near-interface oxygen vacancy in a-SiO2/a-InGaZnO4, structural model 2, 5.4 Å into the amorphous SiO2 from interface 1, total charge 0, reaction: Si-Si + H2S → Si-SH + H-Si | DFT-r2SCAN (remark: one path at one site in one model; an end point may not be fully relaxed; the path dips below its start; not checked against measurements) | IS energy referenced to the separated reactants, neutral site and gas-phase H2S 0.13 eV